1. Ag2CuMg3Y3 (P-62m, No. 189): DFT-r2SCAN reflectivity for light of wavelength 450 nm 57 %, reflectivity for light of wavelength 550 nm 67 %, reflectivity for light of wavelength 633 nm 68 %, reflectivity for light of wavelength 650 nm 68 %
2. ordered CaSe0.2S0.8 (C2/m, No. 12): DFT-r2SCAN modulus of rigidity (G) 41.6 GPa, E-modulus 101 GPa, Poisson's ratio ν 0.22, crystallographic density D_x 2.86 g/cm³, hydrostatic bulk modulus 59.2 GPa, Ranganathan–Ostoja-Starzewski anisotropy index 0.24